Computed values

When hcp Ir (P63/mmc) (-3% biaxial strain in the (11-20) plane) is calculated with PBE, the lattice strain perpendicular to the (11-20) planes is 2.827 %.

We ran r2SCAN on corundum-type Mg4Ta2O9 (-1.2% biaxial strain parallel to (11-20)) and found that its lattice strain perpendicular to the (11-20) planes is 0.850 %.

When TaNbC (P3m1) (+1.5% biaxial strain parallel to (11-20)) is calculated with PBEsol, the lattice strain perpendicular to the (11-20) planes is -0.935 %.

When nitratine (nitrate of soda) (-1.5% biaxial strain parallel to (11-20)) is calculated with PBE, the lattice strain perpendicular to the (11-20) planes is 0.984 %.

When CoNiO2 (R-3m) (+2.4% biaxial strain in the (11-20) plane) is calculated with PBE, the lattice strain perpendicular to the (11-20) planes is -2.649 %.

When delta2-molybdenum mononitride (+0.8% biaxial strain parallel to (11-20)) is calculated with PBEsol, the lattice strain perpendicular to the (11-20) planes is -0.584 %.

When hcp gold (P63/mmc) (-0.5% biaxial strain parallel to (11-20)) is calculated with PBE, the lattice strain perpendicular to the (11-20) planes is 1.060 %.

We ran r2SCAN on Ti7C3N4 (R3m) (+1.5% biaxial strain parallel to (11-20)) and found that its lattice strain perpendicular to the (11-20) planes is -0.771 %.

We ran PBEsol on CaCu5-type lanthanum pentanickel (P6/mmm) (+3% biaxial strain parallel to (11-20)) and found that its lattice strain perpendicular to the (11-20) planes is -2.740 %.

We ran PBEsol on Ba3SrTa2O9 (P-3m1) (-1% biaxial strain parallel to (11-20)) and found that its lattice strain perpendicular to the (11-20) planes is 0.747 %.

When HfNi2Sb (P63/mmc) (-1.5% biaxial strain parallel to (11-20)) is calculated with PBE, the lattice strain perpendicular to the (11-20) planes is 1.451 %.

When Cd3SSeTe (P3m1) (-3% biaxial strain parallel to (11-20)) is calculated with PBEsol, the lattice strain perpendicular to the (11-20) planes is 3.206 %.